Calculated properties

DFT-r2SCAN run on In3TaO7 (space group P-1) finished: bulk modulus (K) = 162 GPa
DFT-r2SCAN run on Bi3(TeO6)(BO3) (space group P63) finished: bulk modulus (K) = 69.9 GPa
DFT-r2SCAN run on Zr6PtIn (space group Pm-3) finished: bulk modulus (K) = 117 GPa
DFT-r2SCAN run on ordered W0.75Mo0.25Cr (space group P4/mmm) finished: bulk modulus (K) = 278 GPa
r²SCAN+rVV10 run on BaSrZnAl (space group R3m) finished: bulk modulus (K) = 17.0 GPa
DFT-r2SCAN run on La5Si3O (space group I4/mcm) finished: bulk modulus (K) = 55.7 GPa
DFT-r2SCAN run on Y3ScMg6 (space group P21/m) finished: bulk modulus (K) = 43.7 GPa
r²SCAN+U run on GeWO4 (space group C2/c) finished: bulk modulus (K) = 65.7 GPa
DFT-r2SCAN run on ZrTi2O6 (space group P1) finished: bulk modulus (K) = 159 GPa
DFT-r2SCAN run on Y5Sn3Se (space group P63/mcm) finished: bulk modulus (K) = 68.7 GPa
DFT-r2SCAN run on Ba10TiRu4O20 (space group Fmm2) finished: bulk modulus (K) = 112 GPa
DFT-r2SCAN run on Sr2La2MgTi3O12 (space group P1) finished: bulk modulus (K) = 157 GPa
DFT-r2SCAN run on SmCd2 (space group P6/mmm) finished: bulk modulus (K) = 52.6 GPa
DFT-r2SCAN run on InTa3O9 (space group P21/m) finished: bulk modulus (K) = 120 GPa
DFT-r2SCAN run on Sr3LaV3O12 (space group Cm) finished: bulk modulus (K) = 83.6 GPa
DFT-r2SCAN run on Zn3V2TeO10 (space group P21/c) finished: bulk modulus (K) = 66.6 GPa
r²SCAN+U run on NiVO4 (space group C2/m) finished: bulk modulus (K) = 117 GPa
DFT-r2SCAN run on HfNb(PO4)3 (space group R3c) finished: bulk modulus (K) = 79.5 GPa
DFT-r2SCAN run on Ba4AlSbO8 (space group Cmmm) finished: bulk modulus (K) = 104 GPa
r²SCAN+rVV10 run on SrSeS2 (space group C2/c) finished: bulk modulus (K) = 20.1 GPa
DFT-r2SCAN run on Chevrel phase YbMo6Se8 finished: bulk modulus (K) = 63.0 GPa
DFT-r2SCAN run on Nb3Cr8Al (space group P3m1) finished: bulk modulus (K) = 230 GPa
DFT-r2SCAN run on orthorhombic antiperovskite Ca3AsN finished: bulk modulus (K) = 65.3 GPa
DFT-r2SCAN run on Ba2TiSnO6 (space group Fm-3m) finished: bulk modulus (K) = 169 GPa
DFT-r2SCAN run on YNb2Ru3 (space group P4/mmm) finished: bulk modulus (K) = 174 GPa
DFT-r2SCAN run on Ge(SO3)2 (space group P21/c) finished: bulk modulus (K) = 36.5 GPa
DFT-r2SCAN run on ScMgIn (space group P63/mmc) finished: bulk modulus (K) = 62.4 GPa
r²SCAN+rVV10 run on MOF-76 (C9H3DyO6) finished: bulk modulus (K) = 25.7 GPa
DFT-r2SCAN run on Sr2CuGa3 (space group Fmmm) finished: bulk modulus (K) = 44.1 GPa
DFT-r2SCAN run on ordered K0.75Li0.25Si (space group Pnma) finished: bulk modulus (K) = 19.9 GPa
DFT-r2SCAN run on tetragonal SrBi2Ta2O9 finished: bulk modulus (K) = 128 GPa
r²SCAN+rVV10 run on Sr2CaGeN (space group P4/mmm) finished: bulk modulus (K) = 52.0 GPa